Computed values

The reaction Si-O + HBr → Si-Br + H-O of one molecule with one Si-O bond in SiO2 in the amorphous state (lowest of all such bonds tested) was studied in r²SCAN+rVV10 (remark: barely checked against measurements; a learned potential made the glass; probably about 0.2 eV too low, to judge by coupled cluster on molecules), where its transition-state energy (relative to the free gas and the empty glass) equals 0.57 eV.